Computed values

Compound, Case, Theory, ⁶⁹Ga quadrupole coupling constant [MHz], Spin-up minus spin-down electron count in the atom's Voronoi cell [electrons]
wurtzite GaN, "substitutional antimony on the nitrogen site, charge +1, spin 1/2, about C1 symmetry, nucleus: Ga with 3 N at 1.91 to 1.94 Å and 1 Sb at 2.42 Å, 2.42 Å from the atom with the most spin", PBEsol on HSE06 geometries, 21.6, 0.029